Simulation summary

| compound | space group | theory | mixing energy relative to WMoSSe3 and WMoSTe3 in the Pm structure [meV atom⁻¹] |
|---|---|---|---|
| MoWSTeSe2 | Cm, #8 | HSE06+D3 | 2.058 |